Crystal	Symmetry	System	Functional	Lowest optical phonon at the zone centre (negative if imaginary) [cm⁻¹]
ScCu2In	Fm-3m	fixed GdCu2In cell	HSE12s	85.12